{"formula": "hexagonal KCd₂Zn₂Sb₃", "sg": "P6₃/mmc", "xc": "r2SCAN+rVV10", "formation enthalpy [eV per atom]": -0.21}
{"formula": "orthorhombic SiP2", "sg": "Pnma", "xc": "the Wannier-Mott model (on r2SCAN's masses and permittivity)", "exciton binding energy in the hydrogenic Wannier model [eV]": 0.070, "Wannier-Mott exciton radius [Å]": 13.3}
{"formula": "trigonal Bi₂Zn₃Te₆", "sg": "P31m", "xc": "r2SCAN+D4", "volume [Å^3/atom]": 31.9}
{"formula": "tetragonal KTl₄Te₃", "sg": "I4/mcm", "xc": "r2SCAN+rVV10", "volume [Å^3/atom]": 32.7}
{"formula": "orthorhombic LiNiSnO₄", "sg": "Imma", "xc": "r2SCAN+U", "volume [Å^3/atom]": 11.0}
{"formula": "tetragonal NaSmO₂", "sg": "I4₁/amd", "xc": "HSE", "remark": "4f levels left out", "calculated band gap [eV]": 5.15}
{"formula": "CsMnBr3", "sg": "P63/mmc", "case": "bands: r2scan", "xc": "r²SCAN", "frontier d-band width W [eV]": 2.59, "t_max (frontier d bands) [eV]": 0.268, "spread in frontier d-orbital energies εd [eV]": 1.61}
{"formula": "tetragonal NaAgBa₂O₄", "sg": "P4/mmm", "xc": "r²SCAN", "volume [Å^3/atom]": 16.7}
{"formula": "orthorhombic Ca₂Y₂S₅", "sg": "Cmcm", "xc": "r2SCAN+rVV10", "magnetization M [μB per atom]": 0.00}
{"formula": "orthorhombic RbVSe₂", "sg": "Fddd", "case": "spin polarisation off", "xc": "r2SCAN+rVV10", "volume [Å^3/atom]": 29.5}
{"formula": "tetragonal Tl₂PdF₄", "sg": "P4/mmm", "xc": "HSE", "calculated direct band gap [eV]": 3.81}
{"formula": "chalcopyrite LiInSe₂", "xc": "GGA-PBE", "density [g/cm^3]": 4.29, "formation energy with respect to competing phases [meV per atom]": -72, "E_coh per atom [eV per atom]": 3.17, "measured": "LiInSe2 (orthorhombic, Pna21): density = 4.47 g/cm³"}